Calculated properties

When the gas-phase dissociation SiH3(StBu)⁺ → SiH3⁺ + StBu is calculated with ωB97M-V//ωB97X-D3(BJ) (remark: not checked against measurements), the dissociation energy at 0 K is 3.00 eV.
We ran ωB97M-V//ωB97X-D3(BJ) on the gas-phase dissociation MgCl(NEt2)⁺ → MgCl + NEt2⁺ (rearranged) (remark: not checked against measurements) and found that its dissociation energy at 0 K is 0.75 eV.